DFT results

According to r2SCAN+rVV10, 2-atom Mn nanocluster on bare Si-Co-Si-terminated CoSi2(111) (most stable isomer lying flat on the surface) has a shortest Mn-Mn distance within the cluster of 2.66 Å, a shortest distance to a surface Co atom of 2.34 Å, a net Bader charge on the cluster of 1.14 e, a net Hirshfeld spin moment on the cluster of 0.9 μB and an adhesion energy against the free cluster frozen in this shape (positive if bound) of 7.04 eV.
According to PBEsol, 3-atom Mn cluster on clean W2N(001) in the tetragonal β-Mo2N structure type (lowest-energy configuration found, surface reaction allowed) (remark: it reacts with the surface, and a lower structure may well be missing; the surface is metastable, as it has a lower form) has a shortest Mn-Mn distance within the cluster of 2.56 Å, a shortest distance to a surface N atom of 1.81 Å, a net Bader charge on the cluster of 0.48 e, a net Hirshfeld spin moment on the cluster of 0.9 μB and an adhesion energy against the free cluster frozen in this shape (positive if bound) of 11.55 eV.
According to PBEsol, Mn_6/θ-TaN(0001)-Ta (clean surface, Ta-terminated) (most stable isomer lying flat on the surface) has a shortest Mn-Mn distance within the cluster of 2.30 Å, a shortest distance to a surface Ta atom of 2.41 Å, a net Bader charge on the cluster of -0.81 e, a net Hirshfeld spin moment on the cluster of 9.4 μB and an adhesion energy against the free cluster frozen in this shape (positive if bound) of 15.97 eV.